Calculations on the band of the O-H stretch of hydrogen-bonded OH bonded to Si (the lower in wavenumber of 2 such; one mode per cell) at the reacting site after the step Hf-O-H* + SiCl4 → Hf-O-SiCl3* + HCl (earlier: HfCl4 binds at O-H and loses Cl as HCl, then H2O replaces the grafted group's Cl with OH, releasing HCl (three times)) on α-cristobalite SiO2(101) surface with 4.9 single silanol groups per nm² (1.6 nm² surface cell) with GGA-PBEsol (remark: the product may have lower forms) yield a d_avg of the bonds involved in the stretching mode of 1.002 Å.